Calculated properties

low-cristobalite SiO₂(101) carrying 4.9 single silanol (≡Si–OH) sites per nm², etch step (*O)3SiF + HF(g) + H2O(g) → (*O)2SiF2 + *OH + H2O(g) (HF breaking the Si-O back bond, with H2O as the proton's relay; biaxially strained by -4%), cell area 1.50 nm² by HSE06-D3(BJ)//r2SCAN+rVV10 (remark: r2SCAN+rVV10 missed its lab check on barriers) -> activation barrier (from the adsorbed state) 1.53 eV, transition-state energy (relative to the separated reactants) 0.31 eV, reverse barrier (from the adsorbed products) 0.34 eV
tetragonal Ru₂Al₃ [I4/mmm], unsupported 2.86-nm-thick nanosheet with (001) faces, made, 20 atomic layers thick, Al surface and Ru subsurface layers on each side, 1.26 Å apart before relaxation by DFT-r2SCAN (remark: this method missed its lab check on elements' work functions) -> work function 3.29 eV
cubic RhAl [Pm3̄m], random substitution of aluminum by silicon, 12% of Al sites, equivalent to 6.1 per 100 total lattice sites, no thermal vibrations, isotropic average by LDA + Kubo-Greenwood on PBEsol geometries (remark: the extrapolation to zero broadening is over 20% unsure) -> residual resistivity 9.6 μΩ cm, residual resistivity per defect concentration 1.6 μΩ cm per % of sites
amorphous SiO₂ capped with amorphous HfO₂, added F atom (bonded to 2 Hf at 2.13 to 2.17 Å with an angle of 101°; 1.2 Å into the amorphous HfO2 from the interface) at an O vacancy with added F (charge +1; 1.2 Å into the amorphous HfO2 from the interface) in a stack by r2SCAN ΔSCF on HSE06 geometries (remark: atoms' shifts narrowly missed their lab check; one small model of the interface; includes a wider rearrangement of the stack) -> core-level F 1s binding energy (from the valence band maximum of amorphous HfO2, calibrated to one measured line) 683.87 eV
a single Mn adatom on Ag(110) by RPBE (remark: the same calculation in r2SCAN+rVV10 missed its lab check on metal adatoms) -> adsorption energy from the free atom (negative if bound) -1.929 eV
wurtzite AlN [P63mc], Ge on Al's site next to a vacancy of Al, charge +1, spin 3/2, about Cs symmetry, nucleus: Al with 4 N at 1.87 to 1.89 Å, 1.88 Å from the atom with the most spin, mean of 2 alike by DD-PBE0 on HSE06 geometries -> net spin on the atom (in its Voronoi cell) 0.000 electrons
single Zn atom adsorbed on bare Ge(100) in the p(2×2) asymmetric-dimer reconstruction, no chemical reaction with the support by DFT-PBEsol (remark: the same calculation in r2SCAN+rVV10 missed its lab check) -> binding energy against the free atom (positive if bound) 1.07 eV
diffusion of the pair of substitutional B and a vacancy on Si sites along the Σ5 (310)[001] symmetric tilt grain boundary in fluorite CoSi2 by DFT-r2SCAN (remark: not checked against measurements) -> segregation energy from the same defect in bulk CoSi2 (negative if bound) -2.71 eV
perovskite SrZrO3 with 1 Ga for Zr and 1 interstitial H in 8 formula units, lowest arrangement found, stress-free, space group P1, pseudocubic axes a ≤ b ≤ c, single domain at 0 K and fixed strain by DFT-PBEsol (remark: not checked against measurements; the cell is polar, so this may be a frozen ferroelectric's response) -> permittivity between fields of ±1 MV/cm (along c) 39.4, polarization induced by 1 MV/cm (along c, in the stiffer sense) 3.40 μC/cm², energy density stored at 1 MV/cm (along c, in the stiffer sense) 1.69 J/cm³, polarization induced by 1 MV/cm (along c, in the softer sense) 3.40 μC/cm², energy density stored at 1 MV/cm (along c, in the softer sense) 1.70 J/cm³
polar orthorhombic (Pca21) ZrO₂ with Sr on 3.12% of the cation sites and Mo on 3.12% of the cation sites, zero stress, single Zr₃₀SrMoO₆₄ SQS, homogeneous polarization switching via the tetragonal phase by r2SCAN+rVV10 (remark: this method missed its lab check; real films switch at far lower fields) -> intrinsic coercive field from the path's steepest slope (forward) 7.3 MV/cm, intrinsic coercive field from the path's steepest slope (backward) 7.3 MV/cm
W_Si substitutional defect at the coherent heterointerface of C54 TiSi₂(001) and α-quartz SiO₂(0001) (O-terminated), 1 solute per 0.59 nm², 1:1 surface-cell coincidence, twist 0.1°, SiO₂ strain -2.9% and -3.4%, axes set so that a < b < c by RPBE (remark: the same calculation in r2SCAN missed its lab check; an idealized interface, with no sites tried inside the SiO2; may depend strongly on the coverage; the conductor would break within itself first; the fracture surfaces are metastable; the bare oxygen-rich face may have a lower form) -> Rice-Wang change in the work of separation per solute atom (negative if embrittling) (solute on the TiSi2 fracture surface) -0.38 eV
non-crystalline In-Ga oxide of metal composition In:Ga = 1:1, O atom (bonded to 3 In and 1 Ga; 3.42 Å from the defect) at interstitial H (charge -1; as a hydroxyl; nearest metals Ga at 2.3 Å, Ga at 2.6 Å, In at 2.6 Å, In at 2.9 Å and Ga at 3.1 Å) by DFT-r2SCAN (remark: such values missed their lab check; a learned potential made the glass; metals trap two of the electrons, and in HSE06 such forms are almost never as stable as charge +1; includes a lasting rearrangement of the glass) -> quadrupole coupling C_Q of ¹⁷O 1.66 MHz, field-gradient asymmetry η 0.66
α-Al₂O₃ [R3̄c], Li at the Al position (Li_Al), charge -1, spin 1/2, about C1 symmetry, nucleus: Al with 6 O at 1.83 to 1.97 Å, 1.87 Å from the atom with the most spin by DFT-HSE06 (remark: the isotropic part lacks core polarization) -> principal ²⁷Al hyperfine value (smallest in size) -21.9 MHz, principal ²⁷Al hyperfine value (middle in size) -25.0 MHz, principal ²⁷Al hyperfine value (largest in size) -25.8 MHz
tetragonal ZrSiO₄ [I4₁/amd], La–vacancy defect pair (La_Zr–V_O), charge 0, spin 1/2, about Cs symmetry, nucleus: O with 1 Si at 1.61 Å and 2 Zr at 2.22 to 2.26 Å, 1.61 Å from the atom with the most spin by DFT-HSE06 (remark: this charge is never the stable one) -> principal ¹⁷O hyperfine value (smallest in size) -40.0 MHz, principal ¹⁷O hyperfine value (middle in size) -41.3 MHz, principal ¹⁷O hyperfine value (largest in size) -83.0 MHz, core-polarization part of the isotropic ¹⁷O hyperfine coupling 10.3 MHz
Zn interstitial in a-Ru₅₀Ta₅₀, relaxation started from the biggest holes in the network, averaged over sites by PBEsol on r2SCAN geometries (remark: the same calculation in r2SCAN missed its lab check; a learned potential made the glass; some hops end in hardly any well; single hops understate the barrier to diffusion) -> barrier of the easiest single hop 1.25 eV
aqueous-phase [Au(C₅H₇O₂)(OH)(H₂O)₂]+, square planar, singlet, ligand bound by 1 C; ligand, in any protonation state: acetylacetonate by ωB97M-V/SMD//B3LYP-D4 with 12 explicit outer waters -> total intrinsic atomic orbital charge on the outer waters 0.29 e
m-HfO₂, vacancy–H defect pair (V_O–Hᵢ), O site surrounded by 3 Hf atoms averaging 2.08 Å away, m_tot(q = +1) = 0 μB, m_tot(q = 0) = 1 μB by HISS (remark: one charge is never the lowest (negative U); from an extrapolated curve; such barriers missed their lab check, and real ones can be far lower) -> classical capture barrier from the configuration-coordinate curves (electron capture at charge +1) 0.03 eV, Marcus capture barrier (electron capture at charge +1) 0.04 eV
Pt(111) slab with adsorbed atomic Al by rev-vdW-DF2 (remark: this method missed its lab check) -> formation energy (against Al(s)) -1.63 eV
clean anatase TiO₂(101) surface, F atom (bonded to C; one of 3 alike) of intact adsorbed CF3COOH, coverage = 0.86/nm2 by r2SCAN on r2SCAN+rVV10 geometries -> Bader charge of F (ground state) -0.66 e, Bader charge of F (with the core hole, counting its charge) 0.08 e, adsorbate's gain of Bader electrons with the core hole (which overstates the charge transfer) 0.09
the aqueous cleavage of the Ge-O bond of GeF3-OSi(OH)3 (a cluster model of a silicate of Ge) by H2O2 (keeping its O-O bond), 3 further explicit waters, etchant at 1 mol/L, associative path by ωB97M-V/SMD//B3LYP-D4 (remark: this method missed its lab check; no saddle was found, so a constrained structure stands in for it) -> electronic energy of the first transition state relative to the separated reactants (Ge-O forms) -45.8 kJ/mol
Mo3Si [Pm-3n], Fe on Mo's site by PBEsol on r2SCAN geometries (remark: not checked against measurements) -> solution energy (against bulk Fe and bulk Mo) 0.88 eV
(110) surface of ZnF₂, ligand transfer F* + CCl4 → Cl* + CFCl3, which hands Cl to a top Zn atom (originally bonded to 5 F), 1.65 nm² supercell by r2SCAN+rVV10 (remark: this method missed its lab check on barriers; the saddle may be that of another motion) -> activation barrier (from the adsorbed state) 1.01 eV, transition-state energy (relative to the separated reactants) 0.20 eV, reverse barrier (from the adsorbed products) 1.51 eV, overall barrier (largest rise from any state to a later one, desorption included) 1.01 eV
non-crystalline In-Ga oxide of metal composition In:Ga = 1:5, Ga atom (bonded to 4 O; 2.22 Å from the defect) at interstitial H (charge -1; as a hydroxyl; nearest metals Ga at 2.2 Å, Ga at 2.4 Å, In at 2.7 Å, In at 3.0 Å and Ga at 3.2 Å) by DFT-r2SCAN (remark: such values missed their lab check; a learned potential made the glass; metals trap two of the electrons, and in HSE06 such forms are almost never as stable as charge +1; includes a lasting rearrangement of the glass) -> quadrupole coupling C_Q of ⁷¹Ga -12.5 MHz, field-gradient asymmetry η 0.78
an extra W atom in hydrogenated amorphous carbon (a-C:H) with 36% H, charge 0, mean over cells' lowest sites by DFT-r2SCAN (remark: the glass is a bond-switching model; an electronic state is unsure) -> Bader charge of W 1.50 e, net spin moment 0.0 μB
non-crystalline In-Ga oxide of metal composition In:Ga = 2:1, O atom (bonded to 3 In; 2.93 Å from the defect) at an O vacancy holding one H (charge +1; as H on metal; the missing O was bonded to 1 In and 2 Ga; nearest metals Ga at 1.9 Å, Ga at 2.5 Å, In at 2.6 Å, In at 2.9 Å and Ga at 3.6 Å) by LAK on r2SCAN geometries (remark: such values missed their lab check; a learned potential made the glass) -> quadrupole coupling C_Q of ¹⁷O 4.85 MHz
the reaction Cu(hfac)2* → Cu(hfac)* + hfac* on Al-terminated θ-CuAl2(001) precovered with 10.9 H per nm², 1.83 nm² cell, hfac: hexafluoroacetylacetonate by RPBE//rev-vdW-DF2 (remark: the surface itself rearranges; the layer rearranges into a higher form than its reference, and a lower one may exist; it may split as it lands; the saddle has no imaginary mode on a rigid slab) -> activation barrier from the adsorbed reactant 0.07 eV
beta-Si3N4 [P63/m], Si on N's site next to interstitial H, on the N site with 3 Si neighbours at a mean 1.74 Å, net spin 1 μB at charge -1 and 0 μB at charge -2, in a metastable form at charge -2 by DFT-HSE06 (remark: one charge is never the lowest (negative U); the pair isn't bound at some charges; such values missed their lab check) -> relaxation energy (charge -1, from the geometry of charge -2) 1.11 eV, Huang Rhys factor (charge -1, from the geometry of charge -2) 30, effective phonon energy (charge -1, along the -1/-2 configuration coordinate) 32 meV, relaxation energy (charge -2, from the geometry of charge -1) 1.06 eV, Huang Rhys factor (charge -2, from the geometry of charge -1) 29, effective phonon energy (charge -2, along the -1/-2 configuration coordinate) 31 meV
clean InN(0001)-(2×2) with In adatoms, reaction SiH2Cl2(g) → SiH2Cl* + Cl* (dissociative adsorption; SiH2Cl goes to the In adatom and Cl to the In rest atom) at an adatom and the nearest rest atom (bare In and bare In), 1.30 nm² supercell by rev-vdW-DF2//r2SCAN+rVV10 (remark: not checked against measurements; its electronic state is in doubt; the path was followed in a higher electronic state) -> reaction energy (from the separated reactants to the product) -1.58 eV
A-La₂O₃, Sb at the La position (Sb_La), charge -1, spin 1/2, about Cs symmetry, nucleus: Sb with 3 O at 2.04 to 2.17 Å, part of the defect and with the most spin by PBEsol on HSE06 geometries (remark: this charge is never the stable one; the isotropic part lacks core polarization; in a test radical the isotropic part was over 25% off the all-electron value) -> isotropic ¹²¹Sb hyperfine coupling a 228 MHz, axial ¹²¹Sb hyperfine coupling b (A∥ = a + 2b) 347 MHz
the reaction CH3CH2I* → CH2CH2I* + H* on Ru(0001) precovered with 4.9 C2H5 per nm², 1.02 nm² cell by rev-vdW-DF2 (remark: this method missed its lab check on clean surfaces' barriers; the layer has a lower arrangement that the search missed; the barrier may be too high, as the path starts above the reactants' lowest state; the search may have missed a lower arrangement of the layer; any barrier to entering the layer is left out) -> energy of the transition state relative to the gas-phase reactant 0.27 eV
surface step Ni(CO)₄(ads) → Ni(CO)₃(ads) + CO(ads) on Al/Ni-terminated NiAl(110) with a preadsorbed CH₃ coverage of 3.2 nm⁻², supercell area of 0.94 nm² by optB88-vdW//rev-vdW-DF2 (remark: the same calculation in rev-vdW-DF2 missed its lab check on clean surfaces' barriers; the clean surface was searched harder than the layer; the clean surface's value is doubtful) -> energy of the transition state less that on the clean surface, both relative to the gas -0.08 eV
N_O-H complex near the a-Al₂O₃/a-InGa₃Zn₂O₈ interface, 6.3 Å into the a-InGa₃Zn₂O₈ from interface 1 by TASK (remark: one site in one model; a metastable level in HSE06; the same calculation in HSE06 missed its lab check) -> transition level above valence band of amorphous InGa3Zn2O8 (+1/0) 1.01 eV